Computed values

compound; system; method; remark; result
reaction Ru(tmm)(CO)3* + O* → Ru(CH2C(CH)CH2)(CO)3* + OH* on Ru(0001); tmm: trimethylenemethane; harmonic transition-state theory on r2SCAN+rVV10//rev-vdW-DF2; the same calculation in rev-vdW-DF2 missed its lab check on barriers; "log10 of the forward rate constant in s⁻¹ (200 °C, per site at unit coverages) -3.1; log10 of the forward rate constant in s⁻¹ (300 °C, per site at unit coverages) -0.3; log10 of the forward rate constant in s⁻¹ (400 °C, per site at unit coverages) 1.6"
MoO₂Br₂* dissociation to MoOBr₂* + O* on Br/Mo(110) with 5.3 Br atoms/nm²; 1.12 nm² surface supercell; harmonic transition-state theory on r2SCAN+rVV10//rev-vdW-DF2; "the same calculation in rev-vdW-DF2 missed its lab check on clean surfaces' barriers; the layer rearranges into a higher form than its reference, and a lower one may exist; the saddle has no imaginary mode on a rigid slab; may be too fast, as any rise to the separated fragments isn't counted"; "log10 of the forward rate constant in s⁻¹ (200 °C) 11.1; log10 of the forward rate constant in s⁻¹ (300 °C) 11.4; log10 of the forward rate constant in s⁻¹ (400 °C) 11.6"